TlMgBiBr6 [P312, no. 149]
functional: PET-OMat-S (machine-learned potential)
elastic stiffness constant C44: 5.22 GPa
Hill-averaged Poisson ratio: 0.327
polycrystalline P-wave velocity: 2.150 km s⁻¹
speed of sound (shear waves, polycrystal): 1.091 km s⁻¹
θ_D from the mean sound velocity: 108.8 K

Cd4Hg2Se2TeS3 [C2, no. 5], pressurized to 6 GPa
functional: Stillinger-Weber (force field)
remark: without LO-TO splitting
highest phonon wavenumber at q = 0 (without LO–TO splitting): 386 cm-1

C49-TiSi2
functional: PBEsol
N(E) within ~0.2 eV of E_F: 0.262 states/eV per atom

NdIrSi3 [I4mm, no. 107]
functional: PBEsol+U
mean atomic volume: 17.4 Å³/atom

RhSb [P6_3/mmc, no. 194]
functional: HSE06
N(E) within ~0.2 eV of E_F: 0.349 states/eV per atom
average v_F: 9.755 10⁵ m/s

SrMgO2 [I4_1/amd, no. 141]
functional: r2SCAN
ω_max(Γ) of the simulation cell: 489.0 cm-1

Ta4W [I4/m, no. 87]
functional: EAM (force field)
mean atomic volume: 17.5 Å³/atom

SrH2Se2 [C2/m, no. 12]
functional: rVV10
mean atomic volume: 24.6 Å³/atom